Simulation summary

r2SCAN meta-GGA predicts that L21 YAu2In has a plasma frequency ωp of 6.54 eV, a vF,rms of 9.40 ×10⁵ m/s and a ρ·λ of 11.6 ×10⁻¹⁶ Ω m².

r2SCAN meta-GGA gives Ta2Ru5B2As [P4/mbm] a plasma frequency ωp of 3.35 eV, a vF,rms of 4.49 ×10⁵ m/s, a ρ·λ of 21.1 ×10⁻¹⁶ Ω m², a minimum plasma energy ħω_p of 2.18 eV, a Drude plasma energy (maximum over directions) of 4.92 eV and a product of resistivity and electron mean free path along the most favourable axis of 10.3 ×10⁻¹⁶ Ω m².

r2SCAN meta-GGA predicts that BaZn2In2 [P4/nmm] has a plasma frequency ωp of 5.25 eV, a vF,rms of 8.14 ×10⁵ m/s, a ρ·λ of 15.0 ×10⁻¹⁶ Ω m², a minimum plasma energy ħω_p of 4.65 eV, a Drude plasma energy (maximum over directions) of 5.52 eV and a product of resistivity and electron mean free path along the most favourable axis of 13.4 ×10⁻¹⁶ Ω m².

r2SCAN meta-GGA gives MgPd8Sb2 [Immm] a plasma frequency ωp of 4.42 eV, a vF,rms of 6.60 ×10⁵ m/s, a ρ·λ of 17.4 ×10⁻¹⁶ Ω m², a minimum plasma energy ħω_p of 3.92 eV, a Drude plasma energy (maximum over directions) of 5.13 eV and a product of resistivity and electron mean free path along the most favourable axis of 13.0 ×10⁻¹⁶ Ω m².

r2SCAN meta-GGA predicts that Zn2GaAl2 [C2/m] has a plasma frequency ωp of 9.84 eV, a vF,rms of 12.9 ×10⁵ m/s, a ρ·λ of 6.97 ×10⁻¹⁶ Ω m², a minimum plasma energy ħω_p of 8.65 eV, a Drude plasma energy (maximum over directions) of 10.69 eV and a product of resistivity and electron mean free path along the most favourable axis of 6.19 ×10⁻¹⁶ Ω m².

r2SCAN meta-GGA gives Y2HfGe2 [P4/mbm] a plasma frequency ωp of 2.24 eV, a vF,rms of 2.73 ×10⁵ m/s, a ρ·λ of 29.2 ×10⁻¹⁶ Ω m², a minimum plasma energy ħω_p of 1.58 eV, a Drude plasma energy (maximum over directions) of 2.51 eV and a product of resistivity and electron mean free path along the most favourable axis of 24.9 ×10⁻¹⁶ Ω m².

r2SCAN meta-GGA predicts that Nb5Cr4Al [P4/mmm] has a plasma frequency ωp of 3.41 eV, a vF,rms of 3.43 ×10⁵ m/s, a ρ·λ of 16.0 ×10⁻¹⁶ Ω m², a minimum plasma energy ħω_p of 1.65 eV, a Drude plasma energy (maximum over directions) of 4.01 eV and a product of resistivity and electron mean free path along the most favourable axis of 11.9 ×10⁻¹⁶ Ω m².

r2SCAN meta-GGA gives Ba3ZnIn3 [C2/m] a plasma frequency ωp of 2.44 eV, a vF,rms of 4.01 ×10⁵ m/s, a ρ·λ of 35.8 ×10⁻¹⁶ Ω m², a minimum plasma energy ħω_p of 1.26 eV, a Drude plasma energy (maximum over directions) of 3.67 eV and a product of resistivity and electron mean free path along the most favourable axis of 16.8 ×10⁻¹⁶ Ω m².

r2SCAN meta-GGA predicts that Zr2TiInC [P4/mmm] has a plasma frequency ωp of 2.89 eV, a vF,rms of 3.55 ×10⁵ m/s, a ρ·λ of 22.5 ×10⁻¹⁶ Ω m², a minimum plasma energy ħω_p of 2.83 eV, a Drude plasma energy (maximum over directions) of 2.99 eV and a product of resistivity and electron mean free path along the most favourable axis of 21.6 ×10⁻¹⁶ Ω m².

r2SCAN meta-GGA predicts that Mg2Rh3Bi [P-3m1] has a plasma frequency ωp of 3.50 eV, a vF,rms of 4.48 ×10⁵ m/s, a ρ·λ of 20.7 ×10⁻¹⁶ Ω m², a minimum plasma energy ħω_p of 3.33 eV, a Drude plasma energy (maximum over directions) of 3.82 eV and a product of resistivity and electron mean free path along the most favourable axis of 19.6 ×10⁻¹⁶ Ω m².

r2SCAN meta-GGA predicts that NbCo3In2 [P4/mmm] has a plasma frequency ωp of 3.05 eV, a vF,rms of 3.45 ×10⁵ m/s, a ρ·λ of 19.8 ×10⁻¹⁶ Ω m², a minimum plasma energy ħω_p of 1.64 eV, a Drude plasma energy (maximum over directions) of 3.55 eV and a product of resistivity and electron mean free path along the most favourable axis of 14.5 ×10⁻¹⁶ Ω m².

r2SCAN meta-GGA gives ScRuIrSi2 [I-4m2] a plasma frequency ωp of 5.00 eV, a vF,rms of 6.98 ×10⁵ m/s, a ρ·λ of 13.8 ×10⁻¹⁶ Ω m², a minimum plasma energy ħω_p of 4.40 eV, a Drude plasma energy (maximum over directions) of 6.01 eV and a product of resistivity and electron mean free path along the most favourable axis of 9.75 ×10⁻¹⁶ Ω m².

r2SCAN meta-GGA predicts that La2Co [R-3m] has a plasma frequency ωp of 4.32 eV, a vF,rms of 4.34 ×10⁵ m/s, a ρ·λ of 12.3 ×10⁻¹⁶ Ω m², a minimum plasma energy ħω_p of 3.58 eV, a Drude plasma energy (maximum over directions) of 4.65 eV and a product of resistivity and electron mean free path along the most favourable axis of 10.7 ×10⁻¹⁶ Ω m².

r2SCAN meta-GGA gives GdMgGa [P-62m] a plasma frequency ωp of 1.04 eV, a vF,rms of 2.96 ×10⁵ m/s, a ρ·λ of 143 ×10⁻¹⁶ Ω m², a minimum plasma energy ħω_p of 0.74 eV, a Drude plasma energy (maximum over directions) of 1.48 eV and a product of resistivity and electron mean free path along the most favourable axis of 81.3 ×10⁻¹⁶ Ω m².

r2SCAN+rVV10 gives SbTe2 [P-3m1] a plasma frequency ωp of 4.89 eV, a vF,rms of 6.37 ×10⁵ m/s, a ρ·λ of 14.7 ×10⁻¹⁶ Ω m², a minimum plasma energy ħω_p of 4.87 eV, a Drude plasma energy (maximum over directions) of 4.93 eV and a product of resistivity and electron mean free path along the most favourable axis of 13.4 ×10⁻¹⁶ Ω m².

r2SCAN meta-GGA predicts that Ba3In2Ga4 [P3m1] has a plasma frequency ωp of 2.28 eV, a vF,rms of 4.05 ×10⁵ m/s, a ρ·λ of 43.4 ×10⁻¹⁶ Ω m², a minimum plasma energy ħω_p of 0.89 eV, a Drude plasma energy (maximum over directions) of 2.72 eV and a product of resistivity and electron mean free path along the most favourable axis of 31.2 ×10⁻¹⁶ Ω m².

r2SCAN meta-GGA predicts that Ca3Ni2P3 [Cmcm] has a plasma frequency ωp of 2.25 eV, a vF,rms of 3.50 ×10⁵ m/s, a ρ·λ of 37.0 ×10⁻¹⁶ Ω m², a minimum plasma energy ħω_p of 1.02 eV, a Drude plasma energy (maximum over directions) of 3.52 eV and a product of resistivity and electron mean free path along the most favourable axis of 16.9 ×10⁻¹⁶ Ω m².

Experiment gives CoSi2 (Fm-3m) a plasma energy of 5.8 eV (optical). r2SCAN meta-GGA gives fluorite-type cobalt disilicide [Fm-3m] a plasma frequency ωp of 6.54 eV, a vF,rms of 7.98 ×10⁵ m/s and a ρ·λ of 9.33 ×10⁻¹⁶ Ω m².

r2SCAN+rVV10 gives Ca6PtP2 [P-62m] a plasma frequency ωp of 1.69 eV, a vF,rms of 2.47 ×10⁵ m/s, a ρ·λ of 52.0 ×10⁻¹⁶ Ω m², a minimum plasma energy ħω_p of 0.85 eV, a Drude plasma energy (maximum over directions) of 2.66 eV and a product of resistivity and electron mean free path along the most favourable axis of 24.7 ×10⁻¹⁶ Ω m².

r2SCAN meta-GGA gives Ti4NSe5 [C2/m] a plasma frequency ωp of 2.28 eV, a vF,rms of 2.84 ×10⁵ m/s, a ρ·λ of 28.9 ×10⁻¹⁶ Ω m², a minimum plasma energy ħω_p of 0.94 eV, a Drude plasma energy (maximum over directions) of 3.49 eV and a product of resistivity and electron mean free path along the most favourable axis of 13.1 ×10⁻¹⁶ Ω m².

r2SCAN+rVV10 gives Nb2NiSe4S2 [C2/m] a plasma frequency ωp of 2.04 eV, a vF,rms of 4.28 ×10⁵ m/s, a ρ·λ of 53.3 ×10⁻¹⁶ Ω m², a minimum plasma energy ħω_p of 0.34 eV, a Drude plasma energy (maximum over directions) of 3.38 eV and a product of resistivity and electron mean free path along the most favourable axis of 20.0 ×10⁻¹⁶ Ω m².

r2SCAN meta-GGA predicts that LiTi3N4 [Cmmm] has a plasma frequency ωp of 4.73 eV, a vF,rms of 6.72 ×10⁵ m/s, a ρ·λ of 14.9 ×10⁻¹⁶ Ω m², a minimum plasma energy ħω_p of 4.44 eV, a Drude plasma energy (maximum over directions) of 4.88 eV and a product of resistivity and electron mean free path along the most favourable axis of 14.2 ×10⁻¹⁶ Ω m².

r2SCAN meta-GGA predicts that PtAlO2 [R-3m] has a plasma frequency ωp of 4.87 eV, a vF,rms of 8.45 ×10⁵ m/s, a ρ·λ of 19.7 ×10⁻¹⁶ Ω m², a minimum plasma energy ħω_p of 0.50 eV, a Drude plasma energy (maximum over directions) of 5.95 eV and a product of resistivity and electron mean free path along the most favourable axis of 13.2 ×10⁻¹⁶ Ω m².

r2SCAN meta-GGA predicts that Au6Zn12Sn [R-3m] has a plasma frequency ωp of 5.31 eV, a vF,rms of 8.27 ×10⁵ m/s, a ρ·λ of 15.6 ×10⁻¹⁶ Ω m², a minimum plasma energy ħω_p of 5.04 eV, a Drude plasma energy (maximum over directions) of 5.83 eV and a product of resistivity and electron mean free path along the most favourable axis of 13.3 ×10⁻¹⁶ Ω m².

r2SCAN meta-GGA predicts that La2Ag4ZnAl3 [P-4m2] has a plasma frequency ωp of 4.12 eV, a vF,rms of 4.35 ×10⁵ m/s, a ρ·λ of 14.0 ×10⁻¹⁶ Ω m², a minimum plasma energy ħω_p of 3.40 eV, a Drude plasma energy (maximum over directions) of 4.43 eV and a product of resistivity and electron mean free path along the most favourable axis of 11.9 ×10⁻¹⁶ Ω m².

r2SCAN meta-GGA predicts that ordered HfGa0.5Al1.5 [R-3m] has a plasma frequency ωp of 2.20 eV, a vF,rms of 3.72 ×10⁵ m/s, a ρ·λ of 43.0 ×10⁻¹⁶ Ω m², a minimum plasma energy ħω_p of 2.12 eV, a Drude plasma energy (maximum over directions) of 2.35 eV and a product of resistivity and electron mean free path along the most favourable axis of 39.7 ×10⁻¹⁶ Ω m².

r2SCAN meta-GGA gives Ta4NbRu [P4/mmm] a plasma frequency ωp of 5.99 eV, a vF,rms of 5.84 ×10⁵ m/s, a ρ·λ of 8.61 ×10⁻¹⁶ Ω m², a minimum plasma energy ħω_p of 3.98 eV, a Drude plasma energy (maximum over directions) of 6.77 eV and a product of resistivity and electron mean free path along the most favourable axis of 6.58 ×10⁻¹⁶ Ω m².

r2SCAN meta-GGA predicts that MgHfPd [P4/nmm] has a plasma frequency ωp of 5.12 eV, a vF,rms of 5.95 ×10⁵ m/s, a ρ·λ of 12.2 ×10⁻¹⁶ Ω m², a minimum plasma energy ħω_p of 4.19 eV, a Drude plasma energy (maximum over directions) of 5.52 eV and a product of resistivity and electron mean free path along the most favourable axis of 11.0 ×10⁻¹⁶ Ω m².

r2SCAN+rVV10 predicts that Sn2BiSb [R-3m] has a plasma frequency ωp of 8.47 eV, a vF,rms of 14.0 ×10⁵ m/s, a ρ·λ of 10.1 ×10⁻¹⁶ Ω m², a minimum plasma energy ħω_p of 8.38 eV, a Drude plasma energy (maximum over directions) of 8.64 eV and a product of resistivity and electron mean free path along the most favourable axis of 9.74 ×10⁻¹⁶ Ω m².

r2SCAN meta-GGA gives CoAu3Zn4 [P4/mmm] a plasma frequency ωp of 6.39 eV, a vF,rms of 9.76 ×10⁵ m/s, a ρ·λ of 12.3 ×10⁻¹⁶ Ω m², a minimum plasma energy ħω_p of 5.04 eV, a Drude plasma energy (maximum over directions) of 6.97 eV and a product of resistivity and electron mean free path along the most favourable axis of 10.5 ×10⁻¹⁶ Ω m².

r2SCAN meta-GGA gives Sr2NiGa3 [Pmm2] a plasma frequency ωp of 4.06 eV, a vF,rms of 4.66 ×10⁵ m/s, a ρ·λ of 15.7 ×10⁻¹⁶ Ω m², a minimum plasma energy ħω_p of 2.89 eV, a Drude plasma energy (maximum over directions) of 4.58 eV and a product of resistivity and electron mean free path along the most favourable axis of 13.4 ×10⁻¹⁶ Ω m².

r2SCAN meta-GGA gives Ba2Mg3Ga2 [C2/m] a plasma frequency ωp of 3.38 eV, a vF,rms of 5.14 ×10⁵ m/s, a ρ·λ of 23.9 ×10⁻¹⁶ Ω m², a minimum plasma energy ħω_p of 2.39 eV, a Drude plasma energy (maximum over directions) of 3.83 eV and a product of resistivity and electron mean free path along the most favourable axis of 19.0 ×10⁻¹⁶ Ω m².